DFT results

- LaScGa₂ in P4/mmm, +1% uniaxial strain along [001], other dimensions held: HSE06 (remark: without LO-TO splitting) top optical phonon 201 cm⁻¹